First-principles data

Calculations on a sheet of WMoSeTe3 with TM (remark: doubtful) yield a conduction band minimum below the vacuum level of 4.0 eV.
Calculations on the CsO4Br(001) surface (I4_1/amd) (slab thickness = 7.4 Å) with HSE06 yield a conduction band minimum below the vacuum level of 2.5 eV.
Calculations on the SnGe2(001) surface (I4_1/amd) (hydrogen-terminated film, 9.0 Å thick) with LDA yield a conduction band minimum below the vacuum level of 3.7 eV.
Calculations on the CoAsTe(001) surface (P2_13) (slab thickness = 5.9 Å) with HSE06 yield a conduction band minimum below the vacuum level of 4.2 eV.
With optB88-vdW, we obtain for the HgZn2O3(010) surface (Fdd2) (slab thickness = 5.1 Å) a conduction band minimum below the vacuum level of 3.4 eV.
Calculations on the neutral Ga vacancy (VGa) (next to 1 In and 3 Te) in a sheet of In3Ga3STe5 (calculated in a cell of 60 atoms) with r2SCAN (remark: doubtful) yield a conduction band minimum below the vacuum level of 5.1 eV.
Calculations on the (100) surface of Mg2CdZnO4 (I-42m) (7.1 Å film) with r²SCAN+D3(BJ)-ATM yield a conduction band minimum below the vacuum level of 6.0 eV.
Calculations on the K2NaSbO4(100) surface (I-4) (slab thickness = 6.1 Å) with HISS+SOC yield a conduction band minimum below the vacuum level of 2.3 eV.
Calculations on the GaAl3P2Sb2(010) surface (Cm) (slab thickness = 8.2 Å) with HISS yield a conduction band minimum below the vacuum level of 4.0 eV.
Calculations on the Ba2CN2I2(010) surface (C2/m) (slab thickness = 7.1 Å) with PBEsol yield a conduction band minimum below the vacuum level of 1.7 eV.
With r2SCAN, we obtain for the B5As3Sb2(100) surface (C2) (slab thickness = 11.7 Å) a conduction band minimum below the vacuum level of 5.0 eV.
With HSE06, we obtain for the Cs2MnSnTe4(001) surface (Fddd) (slab thickness = 12.7 Å) a conduction band minimum below the vacuum level of 3.1 eV.
With vdW-DF-cx, we obtain for the Pb6STe5(10-10) surface (P-3m1) (slab thickness = 3.9 Å) a conduction band minimum below the vacuum level of 4.2 eV.
With r2SCAN, we obtain for the (010) surface of Li3Tl2Br5 (C2/m) (8.3 Å film) a conduction band minimum below the vacuum level of 2.4 eV.
Calculations on the Li2CaI4(110) surface (C2/m) (slab thickness = 8.6 Å) with r2SCAN yield a conduction band minimum below the vacuum level of 2.3 eV.
With LDA, we obtain for the (101) surface of BaZnTiSe4 (P4/nbm) (9.6 Å film) a conduction band minimum below the vacuum level of 3.9 eV.
With HSE06, we obtain for the (100) surface of WSi2C3 (I-4m2) (6.2 Å film) a conduction band minimum below the vacuum level of 5.0 eV.
With HSE06, we obtain for the RbSbO2(001) surface (C2/c) (slab thickness = 4.7 Å) a conduction band minimum below the vacuum level of 1.4 eV.
With PBEsol, we obtain for S at the Se position (SSe) in a sheet of GaSe (site fraction 1/18) a conduction band minimum below the vacuum level of 3.8 eV.
Calculations on a neutral N vacancy in a sheet of PdN2O6 (36-atom cell) with r2SCAN (remark: doubtful) yield a conduction band minimum below the vacuum level of 6.0 eV.
With rVV10, we obtain for a nanosheet of YSiTe3 (P-31m) (layer count 2) a conduction band minimum below the vacuum level of 4.9 eV.
With r²SCAN+D4, we obtain for the Ca2MgO3(001) surface (Immm) (slab thickness = 9.8 Å) a conduction band minimum below the vacuum level of 1.0 eV.
Calculations on the Cd2ZnSe3(10-10) surface (P31m) (slab thickness = 18.8 Å) with WC yield a conduction band minimum below the vacuum level of 4.4 eV.
With vdW-DF3-opt1, we obtain for the (100) surface of AlB2P2As (C2) (15.4 Å film) a conduction band minimum below the vacuum level of 4.5 eV.
With r2SCAN, we obtain for the BaNCOI(001) surface (Pnma) (slab thickness = 5.9 Å) a conduction band minimum below the vacuum level of 1.8 eV.
With HISS, we obtain for the NaAg2Cl3(100) surface (I4/mmm) (slab thickness = 5.8 Å) a conduction band minimum below the vacuum level of 3.1 eV.
With HSE06, we obtain for the BiInSe3(010) surface (Pnma) (slab thickness = 6.1 Å) a conduction band minimum below the vacuum level of 3.7 eV.
With HSE12, we obtain for the stannite-type Cu2HgSiTe4(100) surface (slab thickness = 15.2 Å) a conduction band minimum below the vacuum level of 4.6 eV.
With MS1, we obtain for the SrSn2Se3(010) surface (Pmc2_1) (slab thickness = 11.0 Å) a conduction band minimum below the vacuum level of 3.6 eV.
Calculations on the Cu2InAlTe4(100) surface (I-4) (slab thickness = 6.1 Å) with HISS+SOC yield a conduction band minimum below the vacuum level of 3.8 eV.
With HSE06+D3(BJ), we obtain for a nanosheet of Sn2PtS5Se (Cm) (layer count 2) (remark: doubtful) a conduction band minimum below the vacuum level of 4.5 eV.
Calculations on the CdHg3Se2Te2(11-20) surface (R3m) (slab thickness = 4.5 Å) with HSE12 yield a conduction band minimum below the vacuum level of 3.5 eV.